Calculated properties

* Sc4O4Se3 (Amm2, #38): HSE06 calculated smallest direct gap 1.37 eV, calculated electronic band gap E_g with SOC included 1.34 eV